ScNbO₄ (scandium niobate) [I4̄m2] by SevenNet-l3i5 (machine-learned potential) (remark: without LO-TO splitting) => highest-frequency Γ mode without LO–TO splitting 634 1/cm
ordered Si₃.₅Ge₁.₅C₂ [Cm] by PET-OMAD-S (machine-learned potential) (remark: without LO-TO splitting) => highest-frequency Γ mode without LO–TO splitting 775 1/cm
WO3 [Pm-3m], +2.4% uniaxial strain along [111], other dimensions held by DFT (PBEsol) (remark: without LO-TO splitting) => highest-frequency Γ mode without LO–TO splitting 568 1/cm
Sr₂NbZrS₂O₄ [I4/m] by MACE-MPA-0 (machine-learned potential) (remark: without LO-TO splitting) => highest-frequency Γ mode without LO–TO splitting 621 1/cm